With HSE06 hybrid DFT, we obtain for Ti6VMoC6N2 in Pm (remark: doubtful: it includes the strain energy of another functional's geometry) an E$_{mix}$ (ref. Ti$_3$MoC$_3$N and Ti$_3$VC$_3$N, both R3m) of 0.321 meV per atom.